Formula, Space group, System, Theory, Remark, Result
sphalerite-type cadmium(II) telluride, -, "Pd dopant on a Cd site, μ_tot(q = 0) = 2 μB, μ_tot(q = -1) = 1 μB", DFT-HSE06, -, acceptor ionization energy (0/-1) 0.75 eV; transition level ε(0/-1) measured down from the CBM 0.77 eV
B-diniobium pentoxide, -, "N dopant on an O site, 8f Wyckoff site, 2 Nb neighbours, mean distance 1.94 Å", DD-RSH-CAM, an unsure finite-size correction; this method missed its lab check, transition level ε(+7/+5) measured from the VBM 2.20 eV; transition level ε(+7/+5) measured down from the CBM 2.62 eV
single interstitial Ni atom in a-TiO2, -, "most stable site in each amorphous cell, cell-averaged", HSE06 on r2SCAN geometries, not checked against measurements; a learned potential made the glass, transition level ε(+3/+2) measured from the VBM 0.99 eV
ordered Ga0.25Al0.75P, P-43m, "Ru interstitial, alloy with an ordered atomic arrangement", G0W0@r2SCAN + r2SCAN relaxation energies, a lower state may be missing; less sure for a partly filled d or f shell; not converged with the cell's size; not checked against measurements, transition level ε(+2/+1) measured from the VBM 0.95 eV
elemental silicon-I, -, "In on a lattice site neighboring the O interstitial, μ_tot(q = +1) = 0 μB, μ_tot(q = 0) = 1 μB", DD-r2SCAN, -, transition level ε(+1/0) measured from the VBM 0.06 eV; donor ionization energy (+1/0) 1.09 eV
lead(II) zirconate, Pbam, "Er dopant on a Pb site, Wyckoff position 4h, coordinated by 8 O at 2.73 Å on average", r2SCAN with HSE06 band edges, the host's gap is unsure; the carriers probably lie mostly on the host's atoms; the carriers may be the host's own; this method missed its lab check; 4f levels left out, transition level ε(+1/-1) measured from the VBM 3.52 eV; transition level ε(+1/-1) measured down from the CBM 0.33 eV
4H-SiC, P63mc, "Ge on Si's site next to a vacancy of C, on the hexagonal site of Si and the quasi-cubic site of C, net spin 0 μB at charge 0 and 1 μB at charge -1, in a metastable form at charge -1", DFT-HSE06, -, acceptor ionization energy (0/-1) 2.68 eV; transition level ε(0/-1) measured down from the CBM 0.46 eV
ferroelectric orthorhombic zirconium(IV) oxide, -, Ba dopant on a Zr site, r2SCAN with HSE06 band edges, the host's gap may be too narrow; the carriers probably lie mostly on the host's atoms, transition level ε(0/-2) measured from the VBM 1.49 eV; transition level ε(0/-2) measured down from the CBM 4.00 eV
cubic aluminium antimonide, -, I dopant on a Sb site, DD-RSH-CAM, "spin-orbit coupling matters here, and is left out; a charge may not be stable", transition level ε(0/-2) measured from the VBM 1.76 eV; transition level ε(0/-2) measured down from the CBM 0.03 eV
monoclinic HfO2, P21/c, "N on O's site next to N on O's site, on the O site with 3 Hf neighbours at a mean 2.08 Å and the O site with 3 Hf neighbours at a mean 2.08 Å, net spin 1 μB at charge +3 and 2 μB at charge +2, in a metastable form at charge +2", DD-r2SCAN, it has rearranged away from the named sites, transition level ε(+3/+2) measured from the VBM 2.69 eV; transition level ε(+3/+2) measured down from the CBM 3.89 eV
Bi3SbTe6, R-3m, "Si dopant on a Te site, chemically ordered alloy, 6c position with a first shell of 3 Bi at a mean radius of 3.07 Å", DD-RSH-CAM, "a charge may not be stable; spin-orbit coupling matters here, and is left out; this method missed its lab check", transition level ε(+4/0) measured from the VBM 0.08 eV; transition level ε(+4/0) measured down from the CBM 0.49 eV
cubic dysprosium sesquioxide, -, Fe interstitial, DD-RSH-CAM, a lower state may be missing; less sure for a partly filled d or f shell; a charge may not be stable; the carriers may be the host's own; the host's gap may be too wide; this method missed its lab check, transition level ε(+4/+3) measured from the VBM 0.22 eV; transition level ε(+4/+3) measured down from the CBM 6.51 eV
ordered Mg0.25Zn0.75Se, P-43m, "Si interstitial, alloy with an ordered atomic arrangement", G0W0@r2SCAN + r2SCAN relaxation energies, a lower state may be missing; the host's gap may be too narrow; not converged with the cell's size; not checked against measurements, transition level ε(+2/+1) measured from the VBM 1.72 eV; transition level ε(+1/0) measured from the VBM 1.84 eV
cubic gallium monoarsenide, -, "O dopant on an As site neighboring the H interstitial, μ_tot(q = +2) = 0 μB, μ_tot(q = +1) = 1 μB", DD-r2SCAN, one charge is never the lowest (negative U), transition level ε(+2/+1) measured from the VBM 0.49 eV; transition level ε(+2/+1) measured down from the CBM 0.86 eV
wurtzite AlN, P63mc, "Sc on Al's site next to Zr on Al's site, in its lowest form at each charge", DD-r2SCAN, its two charges lie on unlike sites or axes; not checked against measurements, "acceptor ionization energy (0/-1) 5.34 eV; pressure dependence of the (0/-1) level above E_V, d(E_T − E_V)/dP 2 meV/GPa; shift per unit pressure of the (0/-1) trap depth measured from the conduction band edge, E_C − E_T 41 meV/GPa"
cubic yttrium sesquioxide, Ia-3, "F dopant on an O site neighboring a Ge dopant on an Y site, global-minimum configuration found for each charge state", DFT-r2SCAN, its two charges lie on unlike sites or axes; not checked against measurements, "transition level ε(+2/0) measured from the VBM 2.55 eV; pressure dependence of the (+2/0) level above E_V, d(E_T − E_V)/dP 43 meV/GPa; shift per unit pressure of the (+2/0) trap depth measured from the conduction band edge, E_C − E_T -16 meV/GPa"
α-quartz silicon(IV) oxide, -, "C dopant on an O site neighboring the O vacancy, μ_tot(q = 0) = 2 μB, μ_tot(q = -1) = 1 μB", HISS, the spin is unsure; this method missed its lab check, acceptor ionization energy (0/-1) 5.20 eV; transition level ε(0/-1) measured down from the CBM 3.77 eV
alpha-aluminum(III) oxide, R-3c, "La dopant on an Al site neighboring the O vacancy, spin magnetic moments of 0 and 1 μB in charge states +2 and +1, respectively, metastable in charge state +2", DD-r2SCAN, -, transition level ε(+2/+1) measured from the VBM 4.88 eV; transition level ε(+2/+1) measured down from the CBM 5.27 eV
ordered Ga0.125Al0.875N, Cm, "Ag dopant on a Ga site, alloy with an ordered atomic arrangement", DFT-HSE06, less sure for a partly filled d or f shell; the host's gap may be too narrow, transition level ε(+1/0) measured from the VBM 0.94 eV; donor ionization energy (+1/0) 4.29 eV; acceptor ionization energy (0/-1) 1.73 eV; transition level ε(0/-1) measured down from the CBM 3.50 eV; transition level ε(-1/-2) measured from the VBM 2.46 eV; transition level ε(-1/-2) measured down from the CBM 2.76 eV
Ni_Mo in free-standing monolayer 2H-MoSe2, -, -, rev-vdW-DF2, such values missed their lab check, transition level ε(+1/0) measured from the VBM 0.08 eV
rhombohedral BaTiO3, R3m, Au on Ba's site, G0W0@r2SCAN + r2SCAN relaxation energies, "spin-orbit coupling matters here, and is left out; less sure for a partly filled d or f shell; the host's gap is unsure; not converged with the cell's size; not checked against measurements", transition level ε(+1/-1) measured from the VBM 1.76 eV
paraguanajuatite (dibismuth triselenide), -, Mo dopant on a Bi site, r2SCAN+rVV10 with HSE06 band edges, "spin-orbit coupling matters here, and is left out; less sure for a partly filled d or f shell; a charge may not be stable; this method missed its lab check", transition level ε(+3/+2) measured from the VBM 0.08 eV; transition level ε(+3/+2) measured down from the CBM 0.72 eV; transition level ε(+2/+1) measured from the VBM 0.10 eV; transition level ε(+2/+1) measured down from the CBM 0.71 eV; transition level ε(+1/0) measured from the VBM 0.22 eV; donor ionization energy (+1/0) 0.59 eV
HfZrO4, P-1, "Rh on Zr's site, an ordered alloy", DD-RSH-CAM, less sure for a partly filled d or f shell, transition level ε(-2/-3) measured from the VBM 5.13 eV; transition level ε(-2/-3) measured down from the CBM 1.40 eV
beta-trisilicon tetranitride, -, "C dopant on a Si site neighboring the N vacancy, 3-fold Si-coordinated N site, mean distance 1.74 Å, total magnetic moment 0 μB for q = -1 and 1 μB for q = -2, metastable configuration for q = -1", DFT-r2SCAN, this method missed its lab check, transition level ε(-1/-2) measured from the VBM 3.15 eV; transition level ε(-1/-2) measured down from the CBM 1.84 eV